Simulation summary

Task: estimate the DFT (r2SCAN) result for Nb5Mo (Cmmm).
Answer: cell length a 4.528 Å, b lattice parameter 14.18 Å, c 3.282 Å, density ρ 8.834 g/cm³ and mean nearest-neighbor separation 2.797 Å

Task: estimate the DFT (r2SCAN) result for SiGe4C (P3m1).
Answer: cell length a 3.749 Å, c 9.234 Å, density ρ 4.885 g/cm³, mean nearest-neighbor separation 2.208 Å, shortest Si–X distance (X in the first shell) 2.331 Å and longest Si–X distance (X = first-shell neighbor) 2.407 Å